Al(acac)Cl adsorbed on Al/Co-terminated CoAl(110), acac: acetylacetonate by rev-vdW-DF2 (remark: the program warned about an electronic state) → shortest bond from adsorbate Al to surface Co 2.39 Å, shortest bond from adsorbate Al to surface Al 2.69 Å, shortest bond from adsorbate C to surface Co 2.06 Å, shortest bond from adsorbate O to surface Al 1.89 Å, shortest bond from adsorbate C to surface Al 2.50 Å, longest C-C bond length within the adsorbate 1.52 Å
AlMeCl2 adsorbed on bare Co(0001), coverage 1.19 per nm², reacted: split into AlCH3 (on Co) and 2 × Cl (on Co), 2 Al-Cl bonds opened by r2SCAN+rVV10 → shortest bond from adsorbate Al to surface Co 2.41 Å, shortest bond from adsorbate Cl to surface Co 2.33 Å